Calculated properties

When Ru at the Σ5 symmetric tilt grain boundary with [001] tilt axis and (210) GB plane in bcc Mo (one solute per 0.89 nm² of boundary area) is calculated with PBEsol (remark: the same calculation in r2SCAN missed its lab check), the segregation energy at the preferred site with respect to the substitutional position in bulk Mo (negative = exothermic) is -0.92 eV.

When the reaction C5H7O2* + H2 → Hacac + H* at a full inhibitor layer of acetylacetone (enol) (bound by Hacac + OH* → C5H7O2* + H2O; 2.8 per nm²) on Cu2O(100) with 5.6 bridging OH per nm² (a model of copper's native oxide) (1.43 nm² cell, gas at 10 Pa) is calculated with transition-state theory on r²SCAN+rVV10 (remark: this method missed its lab check on layers' densities and losses; a higher saddle may lie on the way), the log10(r_net / s⁻¹) per site at 150 °C, competing reactions neglected is -9.2, the log10(r_net / s⁻¹) per site at 250 °C, competing reactions neglected is -6.9, the log10(r_net / s⁻¹) per site at 350 °C, competing reactions neglected is -5.3 and the log10(r_net / s⁻¹) per site at 450 °C, competing reactions neglected is -4.2.

When the etch step (*O)Si(CH3)3 + H2O(g) → (*O)Si(CH3)2(OH) + CH4(g) (H2O replacing CH3) on tetragonal α-cristobalite SiO2(101) slab covered by 2.4 OSi(CH3)3 and 2.4 OH per nm² (lateral cell area of 1.63 nm²) is calculated with r²SCAN+rVV10, the ΔZPE of activation from the adsorbed state is -0.13 eV, the zero-point correction to the apparent activation barrier, measured from the separated reactants is -0.01 eV, the ZPE correction to the adsorption energy before reaction is 0.12 eV and the zero-point energy correction to the reaction energy, from separated reactants to separated products is 0.03 eV.

We ran HSE06 on tetragonal Ba5Pb3 in I4/mcm (crystal structure from r2SCAN) (remark: the structure isn't fully relaxed; its Fermi surface is small, so slight doping could change this greatly) and found that its average Fermi velocity is 3.29 ×10⁵ m/s.

When the reaction [C3H8N]* + HfCl4 → Cl* + [C3H8N]HfCl3* at a full inhibitor layer of trimethylamine (bound by NMe3 → C3H8N* + ½ H2; 3.2 per nm²) on bare Ru(0001) (1.57 nm² cell, gas at 10 Pa) is calculated with transition-state theory on rev-vdW-DF2//r²SCAN+rVV10 (remark: not checked against measurements; from a constrained structure, not a true saddle; the top may be a constrained point on the way into the layer; with estimated vibrations), the log k (base 10, k in s⁻¹) for the surface reaction from the adsorbed state at 250 °C is 8.7.

We ran r²SCAN+rVV10//rev-vdW-DF2 on the reaction CH3CHCH3* → CH3CHCH2* + H* on Al-terminated Al3Ti(110) (remark: not checked against measurements) and found that its ΔEr (each adsorbed species calculated separately) is 0.53 eV.

We ran HSE06 on nitrogen at an interstitial site (N_i) in monoclinic HfO2 (charge state +2, total spin 1/2, approximate point group C1) and found that its combined contribution of all hafnium atoms to the net spin magnetisation is 0.01 electrons, its combined contribution of all nitrogen atoms to the net spin magnetisation is 0.68 electrons and its combined contribution of all oxygen atoms to the net spin magnetisation is 0.31 electrons.

When P42/nmc tetragonal ZrO2, In on 6.25% of cation sites, compensating O vacancies on 1.56% of O sites (epitaxial constraint: polar phase (111), biaxial strain +2%, orientation of lowest energy for this phase, 1 SQS, Zr30In2O63) is calculated with r2SCAN (remark: the same calculation in r2SCAN+rVV10 missed its lab check; the tetragonal cell is distorted, and is tetragonal only on average), the mean static relative permittivity at constant strain is 35.2, the static κ normal to the film at fixed strain, fourfold axis about 55° off the film normal is 27.3, the lowest principal low-frequency permittivity at constant strain, electronic plus ionic is 19.5, the intermediate principal value of the clamped static dielectric tensor is 32.6 and the highest principal static relative permittivity at constant strain is 53.6.

We ran HSE06 on r²SCAN geometries on a Zn atom (bonded to 4 O at 1.88 to 2.09 Å) in non-crystalline InGaZnO4 formed by cooling at 270 kelvin per picosecond (defect-free, melt-quenched sample 8) (remark: such values missed their lab check; a learned potential made the glass) and found that its C_Q (e²qQ/h) of ⁶⁷Zn is -27.5 MHz.

We ran LAK on V_O defect in a stack of a-HfO2 sandwiched between Pt(111) electrodes (site coordinated to 2 Hf and 1 Pt, 2.1 Å from the electrode's surface plane at interface 2, 9.9×10¹³ cm⁻²) (remark: one site in one model; run without spin) and found that its Bader electrons gained by the electrode from the defect is 0.97.

When a free-standing 1.28 nm diameter [010] nanowire of NiSi in Pnma (36 atoms per repeat, as Ni18Si18) is calculated with r2SCAN, the Fermi-level DOS per atom is 0.402 states/(eV atom).

When a surface Ir atom (bonded to 9 Ir, and to F of the adsorbate; level with the adsorbate-free surface's top heavy atom; one of 2 alike) beside reacted F2 (split into 2 × F (on Ir)) on clean Ir(111) (areal coverage of 0.98 per square nanometer) is calculated with r²SCAN+rVV10 (remark: other products may be lower), the minimum bond distance r_min(Ir–Ir) is 2.68 Å, the d_max(Ir–Ir) is 2.77 Å and the distance from surface Ir to the bonded F atom of the adsorbate is 1.93 Å.

We ran rev-vdW-DF2 on r²SCAN+rVV10 geometries on the reaction Si-N + HF → Si-F + H-N of one molecule with one Si-N bond in amorphous SiBCN (hydrogen content 8 at.%, cell composition Si28B24N54C8H10) (for a single 1.86 Å bond selected for its low transition-state energy, attacked Si coordinated by 3 N and 1 C, leaving N by 3 Si at 107° and 119° to that bond) (remark: not checked against measurements; the glass is a bond-switching model; this glass's gap and easiest reactions may be those of defects) and found that its pre-reaction complex (PRC) formation energy from the free gas molecule and the empty glass host is -0.84 eV.

When the Si-terminated MoSi2(10-11) slab (hexagonal bulk structure) with CNH adsorbed is calculated with RPBE//rev-vdW-DF2 (remark: the same calculation in rev-vdW-DF2 missed its lab check), the formation energy (gas-phase references: CH4, NH3, H2) is 2.37 eV.

We ran r²SCAN+rVV10 on the reaction Si-H* + SiH3(NiPr2) → Si-SiH3* + HNiPr2 (ligand exchange on a hydrogen-ended surface) on Si(100)-(2×1), with one H on each dimer atom (1.18 nm² cell) (remark: not checked against measurements) and found that its pre-reaction adsorption energy, negative when bound is -0.43 eV, its net reaction energy including product desorption, from separated reactants to separated products is -0.02 eV, its reaction energy from separated reactants to adsorbed products, before desorption is -0.29 eV and its desorption energy of the gas-phase product is 0.27 eV.

We ran RPBE//rev-vdW-DF2 on the surface reaction cyclo[C(CH2CH3)CH2CH2CH2CH](ads) → cyclo[C(CH2CH3)CH2CH2CHCH](ads) + H(ads) on Co(0001) (remark: not checked against measurements) and found that its ΔEr (each adsorbed species calculated separately) is -0.04 eV.

When substitutional Al on the Au site at the maximum of the generalized stacking fault energy (GSFE) curve for 1/6[11-2] slip on the (111) plane in cubic Au in Fm-3m is calculated with RPBE on r²SCAN geometries (remark: not checked against measurements), the E_seg at the site nearest the fault plane, negative for binding is -0.025 eV.

We ran rev-vdW-DF2//r²SCAN+rVV10 on the reaction TaCl5 → TaCl4* + Cl* at a full inhibitor layer of butanethiol (bound by BuSH → C4H9* + S* + ½ H2; 2.7 per nm²) on clean W(110) (lateral cell area: 1.48 nm²) (remark: not checked against measurements; the inhibitors move aside, over an unknown barrier; the top may be a constrained point on the way into the layer) and found that its saddle-point energy relative to the isolated reactants is -0.35 eV.

When V_O with 2 added H near the a-SiO2/a-InGaZnO4 interface (0.3 angstroms inside the SiO2 (amorphous) from interface 1) is calculated with HSE06 (remark: one site in one model; this method missed its lab check), the isotropic hyperfine coupling constant A_iso of the 17O nucleus with the most spin density, charge state +1 is -21.6 MHz.

When rhombohedral GeRh3Y2 in R-3m is calculated with TASK (remark: not checked against measurements), the Sharvin conductance per unit area through the (0001) plane is 0.729 ×10¹⁵ S/m², the Sharvin conductance per unit area through the (10-10) plane is 0.443 ×10¹⁵ S/m², the Sharvin conductance per unit area through the (11-20) plane is 0.430 ×10¹⁵ S/m², the Sharvin conductance per unit area through the (10-11) plane is 0.495 ×10¹⁵ S/m² and the direction-averaged specific Sharvin conductance is 0.548 ×10¹⁵ S/m².

When one impact of a neutral 25 eV Ar atom on clean Cu(111) (arriving at 90° to the surface plane, directed at a point 0.1 Å from the highest copper atom, line of approach 0.10 Å from top Cu and 1.36 Å from Cu 2.1 Å down from the top, target at 0 K, depths beneath the host's outermost atom, negative toward the vacuum) is calculated with r²SCAN molecular dynamics (remark: one trajectory, not a mean), the projectile nearest-neighbour distance after 1.2 fs is 3.97 Å, the projectile nearest-neighbour distance after 7.1 fs is 3.32 Å, the projectile nearest-neighbour distance after 13 fs is 2.68 Å, the projectile nearest-neighbour distance after 19 fs is 2.03 Å, the projectile nearest-neighbour distance after 25.6 fs is 1.44 Å and the projectile nearest-neighbour distance after 27.1 fs is 1.39 Å.

When an adlayer of CoCp on Co/Si-terminated CoSi(100) (simulation cell of 1.17 nm² in the surface plane) is calculated with RPBE//rev-vdW-DF2 (remark: not checked against measurements; may include the slab's own magnetism), the mean formation energy per adsorbate at 3.4 per nm², against Co(s), CH4(g) and H2(g) is 6.32 eV.

When Nd-doped polar orthorhombic Hf0.5Zr0.5O2 (Pca2₁) with Nd on 12.5% of cation sites and charge-compensating vacancies on 3.12% of O sites (cell and ions relaxed to zero stress, single Hf14Zr14Nd4O62 SQS cell, single-domain state, 1 along the long axis, 3 along P measured from the fluorite phase) is calculated with HSE06 (remark: not checked against measurements), the elastic modulus C44 is 76 GPa, the elastic modulus C55 is 55 GPa and the elastic modulus C66 is 94 GPa.

We ran B2GP-PLYP-D3(BJ)//ωB97X-D3(BJ) on the gas-phase dissociative electron attachment e⁻ + AlCl2(NEtMe) → AlCl(NEtMe) + Cl⁻ (remark: not checked against measurements) and found that its thermochemical reaction threshold ΔE(0 K) is 1.55 eV.

When the reaction In (adatom) + Sb (top layer) → In (top layer) + Sb (adatom) (an adatom's exchange into the top layer) on clean Si(001)-(2×1) surface with Sb as the topmost atomic layer (2.36 nm² slab cell) is calculated with transition-state theory on RPBE//r²SCAN+rVV10 (remark: not checked against measurements; its electronic state is in doubt), the decadic logarithm of the kinetic constant for passing over the barrier, k in s⁻¹, at 400 °C is 1.9, the decadic logarithm of the kinetic constant for passing over the barrier, k in s⁻¹, at 600 °C is 4.2, the decadic logarithm of the kinetic constant for passing over the barrier, k in s⁻¹, at 800 °C is 5.6 and the decadic logarithm of the kinetic constant for passing over the barrier, k in s⁻¹, at 1000 °C is 6.6.

We ran ωB97M-V//r²SCAN+rVV10 on the ligand transfer F* + SiHCl(CH3)2 → Cl* + SiHF(CH3)2, which hands Cl to the added Hf atom (originally bonded to 6 F) on HfF4(100) with one added HfF4 unit (lateral cell area of 1.52 nm²) (remark: not checked against measurements) and found that its binding energy of the reactant on the surface before reaction (negative if bound) is -0.78 eV, its reaction energy ΔE = E(separated products) − E(separated reactants) is -0.14 eV, its reaction energy from the separated reactants to the adsorbed products, before desorption is -0.93 eV and its desorption energy of the volatile product is 0.79 eV.

When gas-phase TaS2 fragmenting into TaS and atomic sulfur is calculated with CCSD(T)//ωB97X-D3(BJ) (remark: not checked against measurements; a ground state's spin is unsure), the bond cleavage energy at 0 K is 5.15 eV.

When the reaction SiHCl(g) → SiHCl* (addition to dangling bonds; the Si atom bridges the two sites) at an atom of a step's edge and a top atom bonded to it (bare Si and bare C) on bilayer-stepped 4H-SiC(000-1), otherwise H-saturated (2.62 nm² slab cell) is calculated with HSE06-D3(BJ)//r²SCAN+rVV10 (remark: not checked against measurements; other bonds change too), the energy of reaction, from isolated reactants to product is -3.45 eV.

When gaseous SnH(NMe2)2⁻ (singlet, anion of: bis(dimethylamido)hydridotin) is calculated with ωB97X-D3(BJ), the central atom–ligand distance d(Sn–H) is 1.823 Å, the shortest center-to-ligand Sn-N distance is 2.122 Å, the longest centre–ligand distance r_max(Sn–N) is 2.143 Å, the smallest ∠(H–Sn–N) is 91 degrees, the maximum H–Sn–N valence angle is 97 degrees and the angle N-Sn-N is 91 degrees.

When N in place of O at the 180° domain wall on (010) in polar orthorhombic (Pca21) Hf0.5Zr0.5O2 (with the tetragonal pattern kept and the polar layers in register, cations ordered in planes that alternate along c, charge -1, defect at (0.25, 0.25, 0.25) of the non-polar parent's cell, 4-fold O site, one defect per 53 Å² of wall) is calculated with r²SCAN+rVV10, the shortest nitrogen bond at the most stable domain-wall position is 2.09 Å, the QB(N), lowest-energy site at the wall is -1.70 e, the minimum N bond length in the lower-energy domain is 2.09 Å and the N Bader charge in the more stable domain is -1.70 e.

We ran LAK on r²SCAN geometries on an O atom (bonded to 2 In and 1 Zn; 3.28 Å from the defect) at an O vacancy holding two H (charge +2; as one H on metal and a hydroxyl; the missing O was bonded to 3 In and 1 Zn; nearest metals Zn at 1.9 Å, In at 2.2 Å, In at 2.2 Å, In at 2.7 Å and Zn at 3.3 Å) in amorphous In-Zn oxide (In:Zn = 1:1) (remark: such values missed their lab check; a learned potential made the glass; the structure isn't a minimum in HSE06) and found that its C_Q(¹⁷O) is 3.97 MHz.

When gaseous CBr⁺ (singlet, cation of: bromomethylidyne radical) is calculated with ωB97X-D3(BJ), the charge on the C atom from Hirshfeld population analysis (HPA) is 0.33 e and the charge on the Br atom from Hirshfeld population analysis (HPA) is 0.67 e.